(10-10)-oriented hexagonal Al2 Sc1 surface [P6_3/mmc, #194], film thickness 4.6 Å
functional: r2SCAN+rVV10
surface energy: 1.50 J/m²

(100)-oriented tetragonal Na1 O1 Rb1 surface [P4/nmm, #129], film thickness 10.1 Å
functional: PBEsol
surface energy: 0.38 J/m²

(010)-oriented monoclinic At5 Cs2 Li3 surface [C2/m, #12], film thickness 9.6 Å
functional: HSEsol
remark: doubtful: it includes the strain energy of another functional's geometry
surface energy: 0.12 J/m²

tetragonal Ga2 Ir1 Ti5 [I4/mmm, #139]
functional: HISS
density of states within about 0.4 eV of the Fermi level: 0.496 states/eV per atom